Simulation summary

adsorbed O atom on CH2CHCHCH2-precovered Mo(110), CH2CHCHCH2 precoverage 1.8 × 10¹⁴ cm⁻², lateral cell area: 1.12 nm² by rev-vdW-DF2 (remark: the layer has a lower arrangement that the search missed) => shortest O–Mo bond length between adsorbate and surface 2.03 angstrom